| crystal | space group | theory | shear modulus [GPa] | elastic modulus [GPa] |
|---|---|---|---|---|
| Li₂EuPb | Fm3̄m, No. 225 | r2SCAN | 25 | 60 |